DFT results

Compound; Space group; System; Theory; Remark; Result
4H-silicon carbide; #186; P–Ti complex (P_C–Ti_Si), 4H polytype, charge 0, spin 1/2, on the quasi-cubic site of C and the quasi-cubic site of Si, about Cs symmetry; PBEsol on HSE06 geometries; not fully relaxed; "total net spin on carbon atoms 0.19 electrons; total net spin on phosphorus atoms 0.03 electrons; total net spin on silicon atoms 0.24 electrons; total net spin on titanium atoms 0.54 electrons"
ferroelectric orthorhombic hafnia; -; C–N complex (C_O–N_O), charge 0, spin 1/2, on the O site with 4 Hf at a mean 2.18 Å and the O site with 4 Hf at a mean 2.18 Å, about C1 symmetry; DD-PBE0 on HSE06 geometries; the electron may be partly the host's own; "total net spin on carbon atoms 0.54 electrons; total net spin on hafnium atoms 0.16 electrons; total net spin on nitrogen atoms 0.16 electrons; total net spin on oxygen atoms 0.14 electrons"
low quartz (silica); -; C–S complex (C_Si–S_O), charge -1, spin 1/2, about C1 symmetry; DD-PBE0 on HSE06 geometries; a lower, rearranged state exists; "total net spin on carbon atoms 0.68 electrons; total net spin on oxygen atoms 0.29 electrons; total net spin on sulfur atoms 0.00 electrons; total net spin on silicon atoms 0.03 electrons"
cubic diamond (carbon); -; O–O complex (O_C–O_C), charge -1, spin 1/2, about Cs symmetry; HSE06; -; "total net spin on carbon atoms 0.88 electrons; total net spin on oxygen atoms 0.12 electrons"